Nb3MoCo2 [Fmm2, no. 42] by r2SCAN → volume 15.0 Å³/atom
Li2TlInCl6 [R-3, no. 148] by r2SCAN+rVV10 → volume 26.4 Å³/atom
Ag6Cu6Sb4TeSe12 [I-43m, no. 217] by r2SCAN+rVV10 → volume 25.0 Å³/atom
C13H10F2N2O3 [P-1, no. 2] by r2SCAN+rVV10 → volume 9.7 Å³/atom
BiTaTe2 [P1, no. 1] by r2SCAN+rVV10 → volume 28.9 Å³/atom
CrRh4CuIn2 [P4/mmm] by r2SCAN → volume 14.8 Å³/atom
SmZnGa [P63/mmc, no. 194] by r2SCAN → volume 21.1 Å³/atom
VCr [Fd-3m, no. 227] by r2SCAN → volume 12.4 Å³/atom
TiSe2O5 [C2/c, no. 15] by r2SCAN+U+rVV10 → volume 13.9 Å³/atom
Sc2CoZn3 [R-3m, no. 166] by r2SCAN → volume 15.8 Å³/atom
Y3Ir2Ga9 [Immm, no. 71] by r2SCAN → volume 17.6 Å³/atom
Gd4Sb3 [I-43d, no. 220] by r2SCAN+rVV10 → volume 28.4 Å³/atom